First-principles data

decomposition of adsorbed BHOC(CF3)(CHC(CF3)(O)) to adsorbed hfac and BH on Ir(100), hfac: hexafluoroacetylacetonate / harmonic transition-state theory on optB88-vdW//rev-vdW-DF2 (remark: the same calculation in rev-vdW-DF2 missed its lab check on barriers) / log10(k_f/s⁻¹) at 200 °C 5.2 / log10(k_f/s⁻¹) at 300 °C 6.5 / log10(k_f/s⁻¹) at 400 °C 7.5 / log10 of the reverse rate constant in s⁻¹ at 300 °C, per site at unit coverages 3.5
reaction Al(N(CH3)2)2(dmap)* → Al(N(CH3)2)(dmap)* + N(CH3)2* on Al-terminated NiAl(100), dmap: 1-dimethylamino-2-propoxide / harmonic transition-state theory on r²SCAN+rVV10//rev-vdW-DF2 (remark: the same calculation in rev-vdW-DF2 missed its lab check on barriers) / log10(k_f/s⁻¹) at 200 °C 4.8 / log10(k_f/s⁻¹) at 300 °C 6.1 / log10(k_f/s⁻¹) at 400 °C 7.0 / log10 of the reverse rate constant in s⁻¹ at 300 °C, per site at unit coverages 1.9 / log10 γ at 300 °C, γ = reaction probability per gas-surface collision 0.0
the reaction Ru(hfac)2(CO)2* → Ru(CF3C(O)CC(CF3)O)(hfac)(CO)2* + H* on Ru(0001) precovered with 23.9 B per nm², 1.59 nm² cell, hfac: hexafluoroacetylacetonate / harmonic transition-state theory on rev-vdW-DF2 (remark: this method missed its lab check on clean surfaces' barriers; the barrier may be too high, as the path starts above the reactants' lowest state; the search may have missed a lower arrangement of the layer; may be too fast, as any rise to the separated fragments isn't counted) / log10(k_f/s⁻¹) at 200 °C 0.2 / log10(k_f/s⁻¹) at 300 °C 2.5 / log10(k_f/s⁻¹) at 400 °C 4.1 / log10 γ at 300 °C, γ = reaction probability per gas-surface collision -7.5
reaction Rh(C2H4)2(Cp)* → Rh(cyclo[CCHCHCHCH])(C2H4)2* + H* on Rh(211) precovered with 11.2 H per nm², supercell area of 1.78 nm² / harmonic transition-state theory on rev-vdW-DF2 (remark: this method missed its lab check on clean surfaces' barriers; an adsorbate's ring lies on the surface, and has nearly left its metal; an adsorbed state may be short-lived; may be too fast, as any rise to the separated fragments isn't counted) / log10(k_f/s⁻¹) at 200 °C 6.4 / log10(k_f/s⁻¹) at 300 °C 7.5 / log10(k_f/s⁻¹) at 400 °C 8.3
CH2CCHNCH2(ads) → CH2CCHNCH(ads) + H(ads) on Al/Cu-terminated θ-CuAl2(101) / harmonic transition-state theory on RPBE//rev-vdW-DF2 / log10(k_f/s⁻¹) at 200 °C 2.4 / log10(k_f/s⁻¹) at 300 °C 4.3 / log10(k_f/s⁻¹) at 400 °C 5.7 / log10 of the reverse rate constant in s⁻¹ at 300 °C, per site at unit coverages 7.6 / log10 γ at 300 °C, γ = reaction probability per gas-surface collision -3.0
surface reaction HCOOH_ads → CHOH_ads + O_ads on Mo(321) with 3.0 × 10¹⁴ cm⁻² of preadsorbed (CH3)3CN, supercell area of 1.67 nm² / harmonic transition-state theory on rev-vdW-DF2 (remark: this method missed its lab check on clean surfaces' barriers; the layer rearranges into a lower form than its reference; the layer has a lower arrangement that the search missed; counts from the reactant's rearranged layer; the search may have missed a lower arrangement of the layer) / log10(k_f/s⁻¹) at 200 °C 10.3 / log10(k_f/s⁻¹) at 300 °C 10.8 / log10(k_f/s⁻¹) at 400 °C 11.2 / log10 of the reverse rate constant in s⁻¹ at 300 °C, per site at unit coverages -1.2
reaction AlH(N(CH3)2)2* → Al(N(CH3)2)2* + H* on Al-terminated Ni2Al3(10-11) / harmonic transition-state theory on RPBE//rev-vdW-DF2 / log10(k_f/s⁻¹) at 200 °C 3.0 / log10(k_f/s⁻¹) at 300 °C 4.8 / log10(k_f/s⁻¹) at 400 °C 6.1 / log10 of the reverse rate constant in s⁻¹ at 300 °C, per site at unit coverages 7.1 / log10 γ at 300 °C, γ = reaction probability per gas-surface collision -0.1
the reaction CoCl2* + Si* → CoCl* + SiCl* on Co/Si-terminated CoSi2(110) / harmonic transition-state theory on optB88-vdW//rev-vdW-DF2 (remark: the same calculation in rev-vdW-DF2 missed its lab check on barriers; the saddle is only one stage's, and another may be higher; DFT didn't follow the whole path) / log10 k_fwd (s⁻¹ per site, unit coverages) at 200 °C 8.5 / log10 k_fwd (s⁻¹ per site, unit coverages) at 300 °C 9.2 / log10 k_fwd (s⁻¹ per site, unit coverages) at 400 °C 9.8 / log10 of the reverse rate constant in s⁻¹ at 300 °C, per site at unit coverages -0.4